Q: What does B3LYP give for silicon disulfide (space group P21/c, monoclinic) (+1.5% biaxial strain in the (100) plane)?
A: The theoretical smallest direct gap is 4.680 eV.

Task: estimate the revPBE result for SrZnRuO4 (space group I4mm).
Answer: volume 13.3 Å³ per atom